DFT results

When the (110) surface of TaWN2 (space group Cmc21) (4.1 Å film) is calculated with BEEF-vdW (remark: doubtful: it includes the strain energy of another functional's geometry), the specific surface energy is 2.40 J m⁻². We ran EAM (force field) on the (010) Mo<sub>2</sub>TaW surface (space group Immm, no. 71) (9.0 Å film) and found that its specific surface energy is 2.27 J m⁻². When the (001) surface of ZrIr (space group Cmcm) (8.6 Å film) is calculated with DFT-PBEsol, the specific surface energy is 2.22 J m⁻². When the (100) surface of AgCu2Al2 (space group P4/mbm) (3.6 Å film) is calculated with DFT (LDA) (remark: doubtful: it includes the strain energy of another functional's geometry), the specific surface energy is 1.54 J m⁻². We ran r²SCAN+rVV10 on the (110) AgPdY<sub>2</sub> surface (space group P4/mmm, no. 123) (9.9 Å film) and found that its specific surface energy is 1.22 J m⁻². We ran WC on the (0001) Al<sub>3</sub>Cr surface (space group P6<sub>3</sub>/mmc, no. 194) (4.5 Å film) (remark: doubtful: it includes the strain energy of another functional's geometry) and found that its specific surface energy is 1.32 J m⁻². When the (010) Cd<sub>2</sub>HgMg<sub>2</sub>S<sub>5</sub> surface (space group Cm, no. 8) (4.1 Å film) is calculated with rSCAN (remark: doubtful: it includes the strain energy of another functional's geometry), the specific surface energy is 0.42 J m⁻². When the (11-20) HfP<sub>2</sub>Y surface (space group R-3m, no. 166) (7.6 Å film) is calculated with DFT-HSE06 (remark: doubtful: it includes the strain energy of another functional's geometry), the specific surface energy is 1.61 J m⁻². We ran DFT-PBEsol on the (0001) As<sub>3</sub>Bi surface (space group R-3m, no. 166) (7.3 Å film) and found that its specific surface energy is 0.24 J m⁻². We ran DFT-r2SCAN on the (010) InScSe<sub>3</sub>Zn surface (space group P2<sub>1</sub>/m, no. 11) (3.9 Å film) and found that its specific surface energy is 0.35 J m⁻². When the (110) Ca<sub>2</sub>LaNi surface (space group P4mm, no. 99) (7.5 Å film) is calculated with DFT-r2SCAN, the specific surface energy is 0.64 J m⁻². When the (100) CaGe<sub>2</sub>Zn<sub>3</sub> surface (space group C2/m, no. 12) (14.4 Å film) is calculated with DFT-HSE06 (remark: doubtful: it includes the strain energy of another functional's geometry), the specific surface energy is 0.89 J m⁻². We ran DFT-r2SCAN on the (010) La<sub>2</sub>NiSb surface (space group Pnma, no. 62) (6.7 Å film) and found that its specific surface energy is 1.08 J m⁻². When the (100) AlCsTe<sub>2</sub> surface (space group C2/c, no. 15) (11.1 Å film) is calculated with BLYP (remark: doubtful: it includes the strain energy of another functional's geometry), the specific surface energy is 0.15 J m⁻². When the (110) NbSc<sub>2</sub>Zn surface (space group P4/mmm, no. 123) (4.3 Å film) is calculated with HSE03 (remark: doubtful: it includes the strain energy of another functional's geometry), the specific surface energy is 1.27 J m⁻². We ran SevenNet-l3i5 (machine-learned potential) on the (101) Ga<sub>2</sub>O<sub>6</sub>Sr<sub>3</sub> surface (space group I4/mmm, no. 139) (7.6 Å film) and found that its specific surface energy is 0.73 J m⁻².